Calculated properties

With HSE06 ΔSCF on r²SCAN+rVV10 geometries, we obtain for a C atom (in C7H12HfNO; bonded to 3 H and N; one of 2 alike) of the adsorbed product of the step O-Hf(C5H5)(NMe2)2* + H2O → O-Hf(C5H5)(NMe2)(OH)* + HNMe2 (earlier: HfCp(NMe2)3 binds at O-H and loses NMe2 as HNMe2) on amorphous HfO2 surface at a coverage of 6.7 OH per nm² (coverage 0.84 per nm²) (remark: its lab check passed, but had no case like this; one small patch, and a learned potential made the glass; the product may have lower forms) a C 1s core ionization energy (relative to the vacuum level of the surface with no adsorbate, calibrated using one experimental peak) of 290.10 eV.
Calculations on a C atom (in C6H18N3Sn; bonded to 3 H and N; one of 6 alike) of the adsorbed product of the step O-H* + Sn(NMe2)4 → O-Sn(NMe2)3* + HNMe2 on Si(100)-(2×1), with one OH and one H on each dimer, and every OH on the same side of the row (coverage 0.85 per nm²) with HSE06 ΔSCF on r²SCAN+rVV10 geometries (remark: its lab check passed, but had no case like this; the surface is metastable, as it has a lower form; the product may have lower forms) yield a C 1s core ionization energy (relative to the vacuum level of the surface with no adsorbate, calibrated using one experimental peak) of 290.67 eV.
With r²SCAN ΔSCF on r²SCAN+rVV10 geometries, we obtain for a C atom (bonded to 3 H and C; 2.6 Å above the adsorbate-free surface's top heavy atom) of intact adsorbed AlEt3 on clean β-Si3N4(0001) slab (coverage 0.67 per nm²) (remark: its lab check passed, but had no case like this; the surface is metastable, as it has a lower form; at best metastable, as a reacted form is lower) a C 1s core ionization energy (relative to the vacuum level of the surface with no adsorbate, calibrated using one experimental peak) of 290.93 eV.
Calculations on a C atom (in a molecule with no bond to the surface; bonded to 3 H and C; one of 4 alike) of intact adsorbed Si(OEt)4 on hydroxylated α-Al2O3(0001), with 15.3 bridging OH per nm² (coverage 0.73 per nm²) with HSE06 ΔSCF on r²SCAN+rVV10 geometries (remark: its lab check passed, but had no case like this) yield a C 1s core ionization energy (relative to the vacuum level of the surface with no adsorbate, calibrated using one experimental peak) of 289.63 eV.
Calculations on a C atom (in C7H9MgO3; bonded to O and 3 C) of the adsorbed product of the step O-Mg(EtCp)* + O3 → O-Mg(EtCpO3)* (earlier: Mg(EtCp)2 binds at O-H and loses EtCp as EtCpH) on α-cristobalite SiO2(101) surface with 4.9 single silanol groups per nm² (coverage 0.61 per nm²) with HSE06 ΔSCF on r²SCAN+rVV10 geometries (remark: its lab check passed, but had no case like this; the product may have lower forms) yield a C 1s core ionization energy (relative to the vacuum level of the surface with no adsorbate, calibrated using one experimental peak) of 291.40 eV.
With PBEsol ΔSCF on r²SCAN+rVV10 geometries, we obtain for a C atom (in CH3; bonded to 3 H, and to Ti of the surface; one of 2 alike) of the adsorbed product of the step AlMe2* → AlMe* + Me* (earlier: AlMe3 monomer dissociates at its bond to Me) on bare anatase TiO2(101) (coverage 0.86 per nm²) (remark: its lab check passed, but had no case like this; the product may have lower forms) a C 1s core ionization energy (relative to the vacuum level of the surface with no adsorbate, calibrated using one experimental peak) of 287.98 eV.